DFT results

Formula; Method; Result; measured
antifluorite magnesium plumbide; rev-vdW-DF2; lattice parameter along the a axis 6.878 Å; a = 6.82 Å (fluorite type (C1))
xenotime holmium phosphate; BLYP; "lattice parameter along the a axis 6.996 Å; c 6.091 Å"; a = 6.891, c = 6.031 Å (zircon)